Calculated properties

GW (G₀W₀@PBEsol) run on β-silicon carbide finished: calculated band gap = 2.23 eV [lab value: band gap 2.3 eV (β, sphalerite, 298 K)]